Simulation summary

Formula & Symmetry & Functional & Magnetic moment [μB/atom] \\
\hline
Rh1 Sb2 & #14 & rev-vdW-DF2 & 0.00 \\